Calculations on a C atom (in a molecule with no bond to the surface; bonded to 3 H and C; one of 6 alike) of intact adsorbed 2,2,6,6-tetramethyl-3,5-heptanedione (enol) on α-cristobalite SiO$_{2}$ (101) with silanol number α$_{OH}$ = 4.9 nm⁻² (single silanols) (coverage 0.61 per nm²) with r2SCAN ΔSCF on r2SCAN+rVV10 geometries (remark: its lab check passed, but had no case like this) yield a C 1s binding energy (referenced to the vacuum level of the adsorbate-free surface, calibrated to one measured line) of 290.27 eV.